Calculated properties

We ran PBEsol on AsGeRu₆ (R3̄m, rhombohedral) and found that its density of states within about 0.2 eV of the Fermi level is 1.157 states/eV per atom.

We ran PBE on CoFeNiPt (Pmmm, orthorhombic) ((001) plane strained biaxially by +2%) and found that its density of states within about 0.2 eV of the Fermi level is 0.753 states/eV per atom, its spin polarisation near the Fermi level is -55.11 %, its largest spin moment on one atom is 2.930 μB, its energy relative to the unstrained cell is 9.416 meV/atom and its mean in-plane stress, positive in tension is 5.693 GPa.